Calculated properties

## Ge2SnSiO8 (Immm)
r2SCAN meta-GGA results
remark: doubtful: it includes the strain energy of another functional's geometry
mixing energy relative to GeSiO4 and GeSnO4 in the Cmmm structure: 38.75 meV/atom

## TiCoGe (P-62m)
PW91 results
calculated energy gap: 0.00 eV

## In4NP3 (11-20) (R3m, #160), 8.1 Å thin film
r2SCAN meta-GGA results
ionization potential (IP): 5.50 eV

## BaCuRuAs2 (I-4m2, #119)
GGA-PBE results
formation energy per atom: -0.49 eV atom⁻¹

## L12 Pd3Sn (Pm-3m)
GGA-PBE results
a: 4.039 Å
crystal density: 11.04 g/cc
average nearest-neighbour interatomic distance: 2.856 Å
minimum interatomic distance: 2.856 Å
experiment: a = 3.97 Å (cubic (fcc))

## Ga2AlP2Sb (100) (I-4m2, #119), 6.1 Å thin film
GGA-PBEsol results
remark: doubtful
vacuum work function: 4.78 eV

## TiO2 (Imma), N substituting for O (site 1 of 2), under +3% of biaxial strain in the (100) plane, 2.78% N
GGA-PBEsol results
a: 3.688 Å
lattice parameter b: 3.886 Å
c-axis length: 9.839 Å
mean dopant–neighbour distance over the 3 closest atoms: 2.000 Å
ΔV/V (per-atom volumes): 0.357 %

## CdSiCTe (P3m1), Al substituting for Si, 1 in 9
GGA-PBEsol results
a: 3.853 Å
c-axis length: 6.796 Å
average nearest-neighbor distance at the doped site: 1.898 Å
ΔV/V (per-atom volumes): 0.214 %